Simulation summary

compound	theory	remark	nearest-neighbour distance to Ti at the saddle point for the most facile hop [angstrom]	vertical distance above the clean surface's outermost atom at the saddle of the minimum-barrier hop [angstrom]	magnitude of the adatom's Hirshfeld magnetic moment (spin only) at the easiest hop's transition state [μ_B]
isolated Pt(ads) on biaxially strained Ti(0001) (ε = −1.5%, compressive)	PBEsol	the program warned about an electronic state	2.41	1.77	0.01